[DFT-r2SCAN] Ir2NiCuAl4 in Amm2: θD from the mean sound velocity = 425.6 K